Calculated properties

orthorhombic C2 N5 Nb6 Ti1 (Imm2) / HSE06 / ΔEf -1.05 eV per atom
monoclinic C9H3F2NO2S (C2/c) / HSE06+D3(BJ) / ΔEf -0.30 eV per atom
La6As2SbBi3 (C2/m) / r2SCAN / ΔEf -1.51 eV per atom
trigonal Gd2 In1 Pd6 (P-3m1) / r2SCAN / ΔEf -0.74 eV per atom
Cr4FeAl5 (P4/mmm) / MACE-MPA-0 (machine-learned potential) / ΔEf -0.06 eV per atom
tetragonal K2 P1 Rb1 (P4/mmm), P4/mmm-type order, 67% pairs of dissimilar atoms / PBEsol / ΔEf 0.03 eV per atom
orthorhombic As2 Ba1 Ca1 Cd1 (Cmc2_1) / LAK (remark: doubtful: it includes the strain energy of another functional's geometry) / ΔEf -1.07 eV per atom
trigonal Ga1 Hf2 Ni4 Zn1 (P-3m1) / HSE06 (remark: doubtful: it includes the strain energy of another functional's geometry) / ΔEf -0.52 eV per atom